Computed values

According to PBE, Hf4Te3SO20 (Pm) has an average distance d_avg from S to the 4 nearest atoms of 1.486 Å and an average distance d_avg from Te to the 4 nearest atoms of 1.828 Å.